Calculated properties

Within PBE, LaIrAl2Si (I4mm) is found to have a theoretical density of 7.03 g/cm^3, a formation energy with respect to competing phases of 9 meV/atom, a cohesive energy of 5.44 eV/atom and a Fermi-level density of states of 0.45 per eV per atom. K2NiRuO6 (Fm-3m) was studied in r2SCAN+rVV10, where its theoretical density equals 4.79 g/cm^3, its formation energy with respect to competing phases equals 157 meV/atom and its cohesive energy equals 4.27 eV/atom. Within r2SCAN, NaMn3V4O12 (Im-3) is found to have a theoretical density of 4.93 g/cm^3, a cohesive energy of 5.61 eV/atom and a Fermi-level density of states of 0.29 per eV per atom. Within r2SCAN, ZrAl (P6mm) is found to have a theoretical density of 5.07 g/cm^3, a formation energy with respect to competing phases of 104 meV/atom, a cohesive energy of 5.08 eV/atom and a Fermi-level density of states of 0.55 per eV per atom. In the lab, ZrAl (Cmcm) shows a density of 5.022 g/cm³ (X-ray density).